Simulation summary

1. CsInBr3 in Fm-3m, #225: PBEsol atomic volume 36.8 A^3/atom
2. Sn4F4I3Br in Cm, #8: r2SCAN+rVV10 atomic volume 25.8 A^3/atom